Computed values

fifth transition state in the aqueous cleavage of the B-N bond of B(NH2)2-NHB(NH2)2 (a cluster model of boron nitride) by HF with H3O⁺, 3 further explicit waters, etchant at 1 mol/L, its parts already together, associative path; at this point: B-N breaks by ωB97M-V/SMD//B3LYP-D4 → bond order (Wiberg) of the B–N linkage to the departing fragment 0.13, IAO charge on the central B atom 0.95 e, IAO charge q(N) of the leaving atom -0.81 e
third intermediate in the aqueous cleavage of the B-N bond of B(NH2)(OH)-NHB(NH2)2 (a cluster model of boron nitride) by water (helped by H3PO4), 3 further explicit waters, etchant at 1 mol/L, associative path; at this point: adduct by ωB97M-V/SMD//B3LYP-D4 → bond order (Wiberg) of the B–N linkage to the departing fragment 0.61, IAO charge on the central B atom 0.84 e, IAO charge q(N) of the leaving atom -0.72 e